Simulation summary

Ir in Fm-3m, adsorbed atomic H on the (111) surface, unreconstructed, with the B step (close-packed, with a triangular microfacet), on the vicinal (332) surface with terraces 12.5 Å wide, one H per 8.1 Å of step, with H at the step, bonded to 2 Ir of the step's edge / RPBE on rescaled PBEsol geometries (remark: not checked against measurements; a single point with large forces left, so relaxing it would change the energy) / energy relative to its best terrace site -0.08 eV